{"formula": "Sr2MgBi2", "sg": "Cmc21", "case": "(110) surface, 9.4 Å film", "xc": "optB88-vdW", "remark": "doubtful: it includes the strain energy of another functional's geometry", "specific surface energy [J/m2]": 0.88}